Calculated properties

According to r2SCAN+rVV10, CuPd(110) on NaF(001) (rock salt structure) (remark: this method failed a lab check: a work of adhesion's change between two substrates) has an interfacial work of separation of 0.45 J m⁻², an effective work of adhesion min(W_sep, 2γ_metal) of 0.45 J m⁻² and a contact angle (CA) of 140 degrees.